First-principles data

Calculations on In5Ga2N7 [No. 160] with DFT (PBEsol) yield a lattice constant a of 3.422 Å and a lattice constant c of 59.01 Å.
Calculations on the (11-20) surface of Al5P2As3 [R3m] (8.0 Å film) with HSE03 yield a calculated smallest direct gap of 1.993 eV.